Simulation summary

CsRb2P (Fm-3m) by PBEsol+D3(BJ) -> reciprocal of the direction-averaged inverse hole effective mass 0.755 mₑ, VRH shear modulus G 9.84 GPa, modulus of elasticity (Hill average) 25.26 GPa, c11 25.66 GPa, c12 16.44 GPa
tetragonal AuIn4AlTe8 (P-42m, no. 111) by r2SCAN meta-GGA (remark: doubtful) -> reciprocal of the direction-averaged inverse hole effective mass 0.738 mₑ
Pb3SnTe4 (R-3m) by r2SCAN meta-GGA (remark: doubtful) -> reciprocal of the direction-averaged inverse hole effective mass 0.106 mₑ
cubic Sr2Sn (Fm-3m, no. 225) by HLE16 -> reciprocal of the direction-averaged inverse hole effective mass 0.746 mₑ
rhombohedral LiN3 (lithium azide) (R-3m, no. 166) by DFT (PBEsol) (remark: doubtful) -> reciprocal of the direction-averaged inverse hole effective mass 2.005 mₑ
cubic BaSrCdMoO6 (F-43m, no. 216) by vdW-DF-C09 (remark: doubtful) -> reciprocal of the direction-averaged inverse hole effective mass 0.653 mₑ
KBrCl2 (R-3m) by DFT-LDA -> reciprocal of the direction-averaged inverse hole effective mass 1.876 mₑ, highest Γ-point phonon frequency of the simulation cell 282.5 cm^-1, excess enthalpy over a mechanical mixture of R-3m KBr3 and R-3m KCl3 -76.91 meV per atom
tetragonal Ga4As2BiP (I-4, no. 82) by mBJ -> reciprocal of the direction-averaged inverse hole effective mass 0.139 mₑ
tetragonal Sc2O2BrI (P4mm, no. 99) by MS1 -> reciprocal of the direction-averaged inverse hole effective mass 0.583 mₑ
CaSO2 (Aea2) by DFT-LDA -> reciprocal of the direction-averaged inverse hole effective mass 1.560 mₑ
trigonal LaHfSbO6 (P312, no. 149) by AM05 (remark: doubtful) -> reciprocal of the direction-averaged inverse hole effective mass 3.531 mₑ
CdZn3Se2Te2 (Cm) by GLLB-SC -> reciprocal of the direction-averaged inverse hole effective mass 0.246 mₑ